Simulation summary

Crystal & Functional & Remark & Work of separation to the crystal's plain, relaxed faces [J/m²] & Work of cleaving the perfect crystal on the boundary's planes [J/m²] \\
\hline
Σ59 (553)[1-10] symmetric tilt grain boundary in rock-salt TiN & DFT-r2SCAN & not checked against measurements & 3.94 & 6.42 \\